Calculated properties

| compound | space group | system | functional | remark | result |
|---|---|---|---|---|---|
| TaW₂Mo₈ (001) | C2/m | 5.9 Å thick film | PBEsol | - | vacuum work function 3.92 eV |
| YZr₅N₆ (010) | C2/m | 14.6 Å thick film | r2SCAN | - | density of states N(E) averaged over approximately EF ± 0.2 eV 0.319 states/eV per atom |
| Zr₃GeO₈ | I-42m | lanthanum-on-zirconium substitution (8-fold site), on 1 of 12 sublattice sites | r2SCAN | - | substitutional energy 3.42 eV |
| Au₆Zn₈Ga (10-11) | R-3 | 11.9 Å thick film | PBEsol | doubtful: the cells may differ in a second way, such as a distortion that only some of them made, so their differences needn't come from the stated change | density of states N(E) averaged over approximately EF ± 0.2 eV 0.287 states/eV per atom |